Ba15AgSn8Te24 (space group P1) by HSEsol (remark: the magnetic order is undecided) -> net magnetization 0.02 μB per atom
ZrSc3O6 (space group Ia-3) by r²SCAN+rVV10 -> largest atom-resolved magnetic moment 0.24 μB, magnetic polarization J 0.00 T, energy of the lowest non-ferromagnetic order relative to the ferromagnetic state -10 meV per magnetic atom
Heusler ScPd2In (space group Fm-3m), (110) surface by r2SCAN meta-GGA -> work function φ 4.07 eV
SnCdAg2SeS3 (space group Cm), chromium substitutional on silver (Cr_Ag) by the study of a defect (r²SCAN+rVV10, along one configuration coordinate) -> full width at half maximum of the defect emission at 300 K 0.23 eV, Huang-Rhys factor of the defect 7.4
Pb4SnTe5 (space group R-3m) by HSE06 with spin-orbit coupling -> difference between the direct and fundamental band gaps (HSE06+SOC) 0.00 eV, SOC-induced band gap narrowing (HSE06) 0.80 eV
VNdGe3 (21-30) (space group P63/mmc) by r2SCAN meta-GGA -> work function φ 4.37 eV
Na2BSO4F3 (space group P-1) by G0W0 with the Bethe-Salpeter equation (from r²SCAN) -> computed E_g^opt (G0W0+BSE) 8.58 eV, lowest direct exciton energy (G0W0+BSE) 8.65 eV, computed exciton binding energy included in the optical gap 1.99 eV
AlBiS3 (space group Ama2), interstitial cobalt atom (Co_i) by the study of a defect in DD-RSH-CAM (in r²SCAN+rVV10's lattice) -> donor level below the CBM (DD-RSH-CAM) 1.00 eV, acceptor charge transition level (CTL) of the defect above E_V in DD-RSH-CAM 2.52 eV, DD-RSH-CAM energy separation between the deepest defect level and the nearer of the VBM and CBM 1.00 eV
PtBiTe (space group P213) by RPBE (remark: on (100)) -> RPBE electric double-layer capacitance 16.6 μF/cm², RPBE potential of zero charge U_PZC -0.49 V
Ba3Ge5 (space group Cmcm), (221) surface by r2SCAN meta-GGA -> work function φ 2.31 eV
InTi4N2 (0 2 3) (space group Cmcm) by r2SCAN meta-GGA -> work function φ 3.65 eV
GaY2Te (space group P63/mmc) by r²SCAN+rVV10 -> volume per atom 27.9 Å³/atom
α-MnS (space group Fm-3m) by r²SCAN+rVV10 -> modulus of elasticity in shear 49 GPa, Young's modulus 124 GPa
HfZr2N4 (space group Cmcm) by r²SCAN+rVV10 -> crystallographic density D_x 8.19 g/cm^3, cohesive energy 7.25 eV/atom
In2SiSe (space group I-42d) by r2SCAN meta-GGA -> volume per atom 28.9 Å³/atom
Nb25Ba4O40 (0 0 1) (space group P2/m) by RPBE -> DFT-RPBE CO adsorption energy -0.551 eV